DFT results

Crystal	Functional	Remark	Result	lab value
Si-terminated Mo$_{3}$Si(110) covered by AgMg(110)	r²SCAN+rVV10	-	work of separation W$_{sep}$ 2.19 J/m2; metal–substrate work of adhesion W$_{a}$ (not exceeding 2σ_metal) 2.18 J/m2; contact angle θ 0 °; interfacial distance 1.87 angstrom	-
CoAl(110) on Ta2Si(101) (CuAl2 structure)	r²SCAN+rVV10	-	work of separation W$_{sep}$ 3.74 J/m2; metal–substrate work of adhesion W$_{a}$ (not exceeding 2σ_metal) 3.74 J/m2; contact angle θ 67 °; interfacial distance 2.04 angstrom	-
cubic Nb$_{3}$Sn(110) on orthorhombic Au$_{2}$O$_{3}$(010)	r²SCAN+rVV10	this method failed a lab check: work of separation	work of separation W$_{sep}$ 5.82 J/m2	-
cubic PdCu$_{3}$(100) on hexagonal CdSe(11$\bar{2}$0)	r²SCAN+rVV10	this method failed a lab check: work of separation	work of separation W$_{sep}$ 1.55 J/m2	-
Ni(001) on TiO2(100) (rutile structure)	r²SCAN+rVV10	this method failed a lab check: a work of adhesion's change between two substrates	work of separation W$_{sep}$ 1.48 J/m2; metal–substrate work of adhesion W$_{a}$ (not exceeding 2σ_metal) 1.48 J/m2; contact angle θ 119 °	Ni on TiO2: work of adhesion 1.76 J/m² (liquid metal, sessile drop)
P63/mmc LiO(0001) on I-42d ZnSnP2(101)	r²SCAN+rVV10	-	work of separation W$_{sep}$ 0.98 J/m2; shortest nearest-neighbor distance across the interface 1.56 angstrom; potential step due to the interface dipole -1.06 eV	-
C49-type TiSi$_{2}$(010) covered by Ga(010)	r²SCAN+rVV10	-	work of separation W$_{sep}$ 2.08 J/m2; metal–substrate work of adhesion W$_{a}$ (not exceeding 2σ_metal) 2.08 J/m2; contact angle θ 55 °; interfacial distance 1.78 angstrom	-
orthorhombic Mo$_{2}$C(010) on tetragonal SnO$_{2}$(100)	r²SCAN+rVV10	this method failed a lab check: work of separation	work of separation W$_{sep}$ 3.00 J/m2	-
tetragonal Ta$_{2}$B(101) on hexagonal Zr(0001)	r²SCAN+rVV10	-	work of separation W$_{sep}$ 4.44 J/m2; shortest nearest-neighbor distance across the interface 2.51 angstrom; contact potential difference -0.75 eV	-
CuZn(110) on NiSi2(111) (fluorite structure)	r²SCAN+rVV10	-	work of separation W$_{sep}$ 2.30 J/m2; metal–substrate work of adhesion W$_{a}$ (not exceeding 2σ_metal) 2.30 J/m2; contact angle θ 65 °; interfacial distance 1.87 angstrom	-
P63/mmc La(0001) on P63/mmc Ti2AlC(0001)	r²SCAN+rVV10	-	work of separation W$_{sep}$ 2.74 J/m2; shortest nearest-neighbor distance across the interface 3.02 angstrom; contact potential difference -1.43 eV	-
fcc Au(111) on delafossite PtCoO$_{2}$(0001)	r²SCAN+rVV10	-	work of separation W$_{sep}$ 3.89 J/m2; shortest nearest-neighbor distance across the interface 2.83 angstrom; contact potential difference 0.13 eV	-
AlB2-type YSi$_{2}$(10$\bar{1}$1) on hexagonal ZrNi$_{3}$(10$\bar{1}$0)	r²SCAN+rVV10	-	work of separation W$_{sep}$ 3.34 J/m2; shortest nearest-neighbor distance across the interface 2.30 angstrom; contact potential difference -0.76 eV	-
Fm-3m Co2FeGa(111) on Fm-3m Na2O(111)	r²SCAN+rVV10	this method failed a lab check: work of separation	work of separation W$_{sep}$ 1.96 J/m2	-
cubic GaN(110) on cubic SiGe(110)	r²SCAN+rVV10	-	work of separation W$_{sep}$ 2.36 J/m2; shortest nearest-neighbor distance across the interface 1.78 angstrom; potential step due to the interface dipole -0.71 eV	-
cubic LaPd$_{3}$(100) on rock-salt LiI(100)	r²SCAN+rVV10	this method failed a lab check: work of separation	work of separation W$_{sep}$ 0.97 J/m2	-
I-43d Cu15Si4(110) on Fm-3m Li3Sb(110)	r²SCAN+rVV10	this method failed a lab check: work of separation	work of separation W$_{sep}$ 1.88 J/m2	-
WO$_{3}$(010) covered by Fe(110)	r²SCAN+rVV10	this method failed a lab check: a work of adhesion's change between two substrates	work of separation W$_{sep}$ 1.47 J/m2; metal–substrate work of adhesion W$_{a}$ (not exceeding 2σ_metal) 1.47 J/m2; contact angle θ 119 °	-
Pm-3m LaPb3(110) on F-43m BeTe(110)	r²SCAN+rVV10	this method failed a lab check: work of separation	work of separation W$_{sep}$ 0.60 J/m2	-
cubic ScAl$_{3}$(111) on rhombohedral MgAl$_{2}$Se$_{4}$(0001)	r²SCAN+rVV10	this method failed a lab check: work of separation	work of separation W$_{sep}$ 0.28 J/m2	-
δ-Ni$_{2}$Si(100) on cubic ScN(100)	r²SCAN+rVV10	this method failed a lab check: work of separation	work of separation W$_{sep}$ 2.70 J/m2	-
Ti-terminated Ti$_{5}$Si$_{3}$(0001) covered by Nb(110)	r²SCAN+rVV10	-	work of separation W$_{sep}$ 3.60 J/m2; metal–substrate work of adhesion W$_{a}$ (not exceeding 2σ_metal) 3.60 J/m2; contact angle θ 63 °; interfacial distance 1.28 angstrom	-
orthorhombic Ca$_{2}$Ga$_{2}$O$_{5}$(010) on SiC(110) [F$\bar{4}$3m]	r²SCAN+rVV10	-	work of separation W$_{sep}$ 3.34 J/m2; shortest nearest-neighbor distance across the interface 1.64 angstrom; potential step due to the interface dipole -0.81 eV	-
orthorhombic SrBi$_{2}$Ta$_{2}$O$_{9}$(110) on 1:2 ordered perovskite Ba$_{3}$MgNb$_{2}$O$_{9}$(10$\bar{1}$2)	r²SCAN+rVV10	-	work of separation W$_{sep}$ 1.73 J/m2; shortest nearest-neighbor distance across the interface 1.99 angstrom; potential step due to the interface dipole 0.19 eV	-